First-principles data

Q: What does HSE06 give for the (11-20) surface of PtPdAgB [R3m] (4.6 Å film) (remark: doubtful: it includes the strain energy of another functional's geometry)?
A: The surface energy is 1.4 J/m2.